{"formula": "a-InGaZnO4 (low density, 5.24 g/cc)", "case": "In atom (bonded to 4 O; 3.07 Å from the defect) at an O vacancy holding one H (charge +1; as H on metal; the missing O was bonded to 2 In, 1 Ga and 1 Zn; nearest metals Ga at 1.8 Å, Zn at 2.0 Å, In at 2.5 Å, In at 3.1 Å and In at 3.7 Å)", "xc": "LAK on r²SCAN geometries", "remark": "such values missed their lab check, which had only other elements; a learned potential made the glass", "indium-115 quadrupolar coupling C_Q [MHz]": -175}
{"formula": "In-Ga-Zn oxide (amorphous, 3:1:2 metal atomic ratio)", "case": "In atom (bonded to 6 O; to 5 O without the defect; 2.76 Å from the defect) at interstitial H (charge -1; as a hydroxyl; nearest metals Zn at 2.3 Å, Zn at 2.5 Å, In at 2.8 Å, In at 2.8 Å and Zn at 2.9 Å)", "xc": "r2SCAN", "remark": "such values missed their lab check, which had only other elements; a learned potential made the glass; it may ionize in a larger cell; metals trap two of the electrons, and in HSE06 such forms are almost never as stable as charge +1", "indium-115 quadrupolar coupling C_Q [MHz]": -340, "η (EFG)": 0.54}